Ru2Hf2C3 (space group #12) (+2.25% strain along the [001] axis, no transverse cell relaxation) was studied in DFT-PBEsol, where its N(E) within ~0.2 eV of EF equals 0.529 states/eV per atom, its strain energy equals 6.667 meV/atom and its axial stress under uniaxial loading (tensile positive) equals 7.918 GPa.
Within DFT (r2SCAN), IrB2 (space group #59) (P = 5 GPa) is found to have a N(E) within ~0.2 eV of EF of 0.258 states/eV per atom.
Within v2-sregTM, FeCo3Pd3 (space group Imm2) is found to have a N(E) within ~0.2 eV of EF of 0.680 states/eV per atom, a spin polarization P close to the Fermi level of -63.14 % and a largest atomic spin magnetic moment of 2.901 μ_B.
Within DFT-PBEsol, Bi2Se3 (space group #166) (P = 2 GPa) is found to have a N(E) within ~0.2 eV of EF of 0.246 states/eV per atom.
Within DFT (r2SCAN), RuRh4Ni5 (space group P3m1) is found to have a N(E) within ~0.2 eV of EF of 1.450 states/eV per atom, a spin polarization P close to the Fermi level of -41.96 % and a largest atomic spin magnetic moment of 0.959 μ_B.
Hf5Mn4Cu (space group P4/mmm) was studied in vdW-DF-cx, where its N(E) within ~0.2 eV of EF equals 1.094 states/eV per atom, its spin polarization P close to the Fermi level equals -37.75 % and its largest atomic spin magnetic moment equals 1.894 μ_B.
Ni5AlAs (space group #123) was studied in LAK, where its N(E) within ~0.2 eV of EF equals 0.204 states/eV per atom.
ScTiCu (space group Cmmm) was studied in optB88-vdW, where its N(E) within ~0.2 eV of EF equals 1.485 states/eV per atom and its largest atomic spin magnetic moment equals 0.000 μ_B.
Hf2PtNiSi4 (space group #6) (+1.5% biaxial (001) strain at constant perpendicular cell length) was studied in revTPSS, where its N(E) within ~0.2 eV of EF equals 0.295 states/eV per atom.
Within vdW-DF-C09, Co5Si (space group #189) is found to have a N(E) within ~0.2 eV of EF of 1.367 states/eV per atom, a spin polarization P close to the Fermi level of -49.33 % and a largest atomic spin magnetic moment of 1.214 μ_B.
RhNiCu3Al5 (space group #99) ((100) plane strained biaxially by +1%) was studied in hybrid DFT (HSE06), where its N(E) within ~0.2 eV of EF equals 0.231 states/eV per atom and its ⟨σ∥⟩ (tension positive) equals 0.882 GPa.
CV2 (space group P-3m1) was studied in DFT-PBEsol, where its N(E) within ~0.2 eV of EF equals 0.535 states/eV per atom and its mean Fermi velocity ⟨vF⟩ equals 2.156 10⁵ m/s.
Within hybrid DFT (HSE06), TaMo2 (space group #227) (in the unit cell of TaCr2) is found to have a N(E) within ~0.2 eV of EF of 0.821 states/eV per atom, a Hill shear modulus of 72.92 GPa, a Young's modulus E in the Hill approximation of 209.6 GPa, an elastic stiffness coefficient c11 of 620.1 GPa, an elastic stiffness coefficient c12 of 521.9 GPa and an elastic stiffness coefficient c44 of 95.07 GPa.
Mn5V3 (space group Cmmm) was studied in DFT-PBEsol (remark: doubtful), where its N(E) within ~0.2 eV of EF equals 0.929 states/eV per atom.
Within rMS-RPBEl, Cr2TiTa2C5 (space group R3m) is found to have a N(E) within ~0.2 eV of EF of 0.337 states/eV per atom, a spin polarization P close to the Fermi level of 29.75 % and a largest atomic spin magnetic moment of 2.291 μ_B.
Within rMS-RPBEl, MgRh6Pt (space group #12) (P = 2.5 GPa) is found to have a N(E) within ~0.2 eV of EF of 1.079 states/eV per atom.
Within vdW-DF, Mg2PdO3 (space group #71) (shear strain of +2.25% between the [100] and [010] directions) is found to have a N(E) within ~0.2 eV of EF of 0.691 states/eV per atom, a strain energy of 1.337 meV/atom and a shearing stress of 1.744 GPa.
RuCu2Al4 (space group #65) was studied in hybrid DFT (HSE06), where its N(E) within ~0.2 eV of EF equals 0.219 states/eV per atom, its polycrystalline Poisson's ratio ν (Hill average) equals 0.235, its longitudinal sound velocity vl (polycrystalline) equals 6.791 km s⁻¹, its isotropic aggregate VS equals 3.995 km s⁻¹ and its Debye temperature derived from elastic moduli equals 542.2 K.
Within vdW-DF2, Ge2Cd2STe3 (space group #123) is found to have a N(E) within ~0.2 eV of EF of 0.301 states/eV per atom.
Within AM05, D03 Cu3Sn is found to have a N(E) within ~0.2 eV of EF of 0.210 states/eV per atom and a mean Fermi velocity ⟨vF⟩ of 12.44 10⁵ m/s.
Within SOGGA, Zr2NbS3Te3 (space group P3m1) is found to have a N(E) within ~0.2 eV of EF of 0.582 states/eV per atom.
Sc3BiO (space group Pm-3m) (on the lattice of Sc3InO) was studied in hybrid DFT (HSE06), where its N(E) within ~0.2 eV of EF equals 0.822 states/eV per atom.
Within rev-vdW-DF2, Hf2ZrSe5Te (space group P3m1) is found to have a N(E) within ~0.2 eV of EF of 0.180 states/eV per atom.
Within DFT-PBEsol, Co8Pt (space group #139) (in the unit cell of Co8Ni) is found to have a N(E) within ~0.2 eV of EF of 1.048 states/eV per atom, a spin polarization P close to the Fermi level of -57.79 %, a Hill shear modulus of 140.3 GPa, a Young's modulus E in the Hill approximation of 365.6 GPa, an elastic stiffness coefficient c11 of 544.0 GPa and an elastic stiffness coefficient c12 of 139.9 GPa.